Calculations on NbNi2 (Fd-3m) with SG4 yield a lowest optical phonon at the zone centre (negative if imaginary) of 90.11 cm⁻¹.

With HSE, we obtain for AgPt (P4/mmm) (1 + 1 superlattice) a volume of 16.2 Å³/atom.